With non-spin-polarized r²SCAN+rVV10//rev-vdW-DF2 in VASP, we obtain for the reaction ZrI4* + AlH2* → AlH2I* + ZrI3* on D023-ZrAl3(110) (remark: the same calculation in rev-vdW-DF2 missed its lab check; these minima needn't be the lowest) a forward barrier height from the neighbouring reactant-side minimum to the transition state of 0.517 eV and a reverse barrier from the local minimum just after the transition state of 0.118 eV.